Calculations on the point defect Ir_In (site 2 of 2) in gamma-InSe in No. 160 (1 of 14 replaced) with PBEsol+SOC yield a computed energy gap between occupied and unoccupied states of 0.118 eV.
Calculations on the (11-20) face of FeCo5Pd2 in No. 156 (film 3.8 angstroms in thickness) with HSE06 (remark: doubtful: it includes the strain energy of another functional's geometry) yield a surface energy of 1.5 J/m².
Calculations on the point defect F_i^{0} in Cr3GaHfSe8 in No. 160 (26 atoms per supercell) with PBEsol (remark: doubtful: the moment doesn't fit the electron count, so bands are partly filled on this k-mesh) yield a DOS within ~0.4 eV of E_F of 0.203 states/eV per atom, a degree of spin polarisation around E_F of 6.19 %, a M_tot per cell of 18.23 μB and a largest atomic spin magnetic moment of 2.845 μB.
With PBEsol, we obtain for the (010) face of Fe5NiAl6 in No. 65 (film 12.1 angstroms in thickness) a work function Φ of 4.7 eV.